Simulation summary

r2SCAN run on ordered MgCo2As0.5P1.5 (Amm2, no. 38) finished: compression modulus = 154 GPa
MACE-MPA-0+D3(BJ) (machine-learned potential) run on wolframite-type MgMoO4 finished: compression modulus = 134 GPa